Calculated properties

- SiGe [#25], -1.5% (001) biaxial strain: r2SCAN meta-GGA lowest optical phonon frequency at Γ (imaginary shown as negative) 75.32 cm-1
- Al$_{2}$SbAs [#115]: DFT-LDA lowest optical phonon frequency at Γ (imaginary shown as negative) 48.57 cm-1